Computed values

Tl2BaSe2O8 (space group R-3m) (+3.6% shear, axes [0001] and [11-20]) was studied in PBEsol, where its ΔE vs. the undeformed cell equals 0.826 meV atom⁻¹ and its τ_shear equals 0.435 GPa.
Within r2SCAN, tetragonal zircon bismuth vanadate (space group I41/amd) (uniaxially strained by +2.25% along [001], zero transverse strain) is found to have a ΔE vs. the undeformed cell of 5.653 meV atom⁻¹ and a uniaxial tensile stress (negative in compression) of 5.803 GPa.
cubic perovskite strontium titanate (+2.4% biaxial strain in (111), no Poisson relaxation) was studied in mBEEF, where its ΔE vs. the undeformed cell equals 16.62 meV atom⁻¹ and its average in-plane stress (σxx + σyy)/2 (tensile > 0) equals 9.445 GPa.
Within PET-OMAD-S (machine-learned potential), B11 TiAu (space group P4/nmm) (+3% biaxial strain in the (110) plane, other dimensions held) is found to have a ΔE vs. the undeformed cell of 29.79 meV atom⁻¹ and an average in-plane stress (σxx + σyy)/2 (tensile > 0) of 8.973 GPa.
Within optB86b-vdW, ordered Ba0.5Sr0.5Co2P4 (space group P4/mmm) ((001) in-plane biaxial strain of +2%) (remark: doubtful) is found to have a ΔE vs. the undeformed cell of 8.235 meV atom⁻¹.
HgCsN3O6 (space group R3) (-4.5% biaxial strain in (0001), no Poisson relaxation) was studied in PBEsol, where its ΔE vs. the undeformed cell equals 15.55 meV atom⁻¹ and its average in-plane stress (σxx + σyy)/2 (tensile > 0) equals -3.728 GPa.
Within PET-MAD-S 1.6 (machine-learned potential), the magnesium gold indium sulfide Mg2AuInS4 (space group I-42m) ((001) in-plane biaxial strain of +2%) is found to have a ΔE vs. the undeformed cell of 2.669 meV atom⁻¹ and an average in-plane stress (σxx + σyy)/2 (tensile > 0) of 0.909 GPa.
ordered Mg0.5Zn0.5Co2S4 (space group F-43m) (-3% biaxial strain in (111), no Poisson relaxation) was studied in r2SCAN, where its ΔE vs. the undeformed cell equals 26.81 meV atom⁻¹ and its average in-plane stress (σxx + σyy)/2 (tensile > 0) equals -9.222 GPa.